| formula | symmetry | system | functional | remark | result | measured |
|---|---|---|---|---|---|---|
| TiCuAl4 | I-4m2 | Ag substituting for Cu, 1 in 4 | revPBE | - | density of states within about 0.4 eV of the Fermi energy 0.454 states/eV per atom | - |
| cubic Cu | Fm-3m | neutral oxygen interstitial, 27-atom cell | PW91 | - | density of states within about 0.4 eV of the Fermi energy 0.270 states/eV per atom | - |
| La2C2IBr | - | neutral lanthanum monovacancy (5-fold site) in a sheet, 24-atom cell | DFT (LDA) | - | density of states within about 0.4 eV of the Fermi energy 0.261 states/eV per atom | - |
| monoclinic Pt3TeS3Se2 | Cm | - | DFT (PBE) | doubtful | density of states within about 0.4 eV of the Fermi energy 0.225 states/eV per atom | - |
| L12 PtAu3 | Pm-3m | Zn substituting for Pt, 1 in 8 | SCAN | - | density of states within about 0.4 eV of the Fermi energy 0.351 states/eV per atom | - |
| hexagonal NbTaN2 | P-6 | phosphorus substituting for nitrogen (next to 2 Nb and 3 Ta), 1 in 18 | DFT (r2SCAN) | - | density of states within about 0.4 eV of the Fermi energy 0.131 states/eV per atom | - |
| monoclinic IrRu2MoO8 | Pm | - | DFT (r2SCAN) | - | density of states within about 0.4 eV of the Fermi energy 0.437 states/eV per atom; spin polarisation near the Fermi level 12.89 %; highest spin moment of any atom 0.994 μB | - |
| orthorhombic TiZrSi4 | F222 | tungsten substituting for titanium, 25% W | optB88-vdW | - | density of states within about 0.4 eV of the Fermi energy 0.305 states/eV per atom | - |
| tetragonal MoWRe2O12 | P4mm | - | DFT (PBE) | - | density of states within about 0.4 eV of the Fermi energy 0.164 states/eV per atom | - |
| tetragonal MoW2Ta2 | I4mm | niobium substituting for tantalum (next to 4 Mo, 5 Ta and 5 W), under +3% of biaxial strain in the (001) plane, 25% Nb | DFT (PBE) | - | density of states within about 0.4 eV of the Fermi energy 0.596 states/eV per atom | - |
| TaWSSe3 | P3m1 | - | optB88-vdW | - | density of states within about 0.4 eV of the Fermi energy 0.359 states/eV per atom | - |
| orthorhombic Zr3HfCN3 | Pmmm | titanium substituting for hafnium, 1 in 4 | r2SCAN+SOC | - | density of states within about 0.4 eV of the Fermi energy 0.306 states/eV per atom | - |
| rocksalt HfN | - | - | DFT (PBEsol) | - | density of states within about 0.4 eV of the Fermi energy 0.289 states/eV per atom; G_Hill 168.8 GPa; modulus of elasticity (Hill average) 423.6 GPa; second-order elastic constant C11 639.8 GPa; second-order elastic constant C12 111.4 GPa; second-order elastic constant C44 124.1 GPa | shear modulus 202 GPa (cubic), Young's modulus 530 GPa (fcc), C11 679 GPa (rock salt), C12 119 GPa (rock salt), C44 150 GPa (rock salt) |
| hexagonal MoW2NbSe8 | P-6m2 | arsenic substituting for selenium (site 3 of 4), 1 in 24 | PBE+D3(BJ) | doubtful | density of states within about 0.4 eV of the Fermi energy 0.305 states/eV per atom | - |
| monoclinic Nb2TaN3 | Cm | - | DFT (PBEsol) | - | density of states within about 0.4 eV of the Fermi energy 0.106 states/eV per atom | - |
| trigonal PtHfSe4 | P-3m1 | - | rev-vdW-DF2 | doubtful: the average over energy may be far from the value at the Fermi level itself, and can even change the other way | density of states within about 0.4 eV of the Fermi energy 0.134 states/eV per atom | - |
| Ag5Cu2Al5 | P3m1 | - | optB86b-vdW | - | density of states within about 0.4 eV of the Fermi energy 0.355 states/eV per atom | - |
| hexagonal Be | P63/mmc | neutral boron interstitial, 72-atom cell | PBE+rVV10L | - | density of states within about 0.4 eV of the Fermi energy 0.081 states/eV per atom | - |
| trigonal SnGe2 | P3m1 | neutral germanium antisite on the tin site (site 2 of 2), 24-atom cell | DFT (PBE) | - | density of states within about 0.4 eV of the Fermi energy 0.098 states/eV per atom | - |
| tetragonal Zr2As3Se | P4mm | neutral arsenic monovacancy (5-fold site), 24-atom cell | rVV10 | - | density of states within about 0.4 eV of the Fermi energy 0.338 states/eV per atom | - |
| PtPdSi2 | Pmn21 | - | LAK | - | density of states within about 0.4 eV of the Fermi energy 0.259 states/eV per atom | - |
| RuNi | R-3m | neutral Ni-on-Ru antisite, 32-atom cell | DFT (r2SCAN) | - | density of states within about 0.4 eV of the Fermi energy 1.359 states/eV per atom | - |
| Sn6Ge3PbSi2 | C2 | - | DFT (PBE) | - | density of states within about 0.4 eV of the Fermi energy 0.098 states/eV per atom | - |
| orthorhombic Sn2Si4C3Ge3 | Pmm2 | - | r2SCAN+rVV10 | - | density of states within about 0.4 eV of the Fermi energy 0.046 states/eV per atom | - |
| TaNbSi4 | P2 | Al substituting for Si (site 1 of 8), 4.17% Al | DFT (PBE) | - | density of states within about 0.4 eV of the Fermi energy 0.305 states/eV per atom | - |
| trigonal MoNbS4 | P-3m1 | arsenic substituting for sulfur (site 2 of 4), 4.17% As | PBE+D3(BJ) | - | density of states within about 0.4 eV of the Fermi energy 0.389 states/eV per atom | - |
| monoclinic Ti2ZrHfSi8 | Cm | - | DFT (PBEsol) | - | density of states within about 0.4 eV of the Fermi energy 0.278 states/eV per atom | - |
| Mo2C | Pbcn | - | DFT (PBEsol) | - | density of states within about 0.4 eV of the Fermi energy 0.556 states/eV per atom | - |
| tetragonal Pt7Co6Fe | P4/mmm | lead substituting for platinum (site 3 of 4), 14.3% Pb | DFT (PBE) | - | density of states within about 0.4 eV of the Fermi energy 1.222 states/eV per atom; spin polarisation near the Fermi level -65.21 %; net spin magnetic moment per cell 16.83 μB; highest spin moment of any atom 3.053 μB | - |
| trigonal ReNbSi | P31m | antimony substituting for silicon (6-fold site), 1 in 9 | DFT (PBEsol) | - | density of states within about 0.4 eV of the Fermi energy 0.505 states/eV per atom | - |
| CaCu5-type Ni5La | - | barium substituting for lanthanum, 16.7% Ba | BLYP | - | density of states within about 0.4 eV of the Fermi energy 1.115 states/eV per atom; spin polarisation near the Fermi level -37.50 %; net spin magnetic moment per cell 9.162 μB; highest spin moment of any atom 0.358 μB | - |
| β-MoB2 | R-3m | neutral Mo vacancy, 24-atom cell | DFT (PBEsol) | - | density of states within about 0.4 eV of the Fermi energy 0.293 states/eV per atom | - |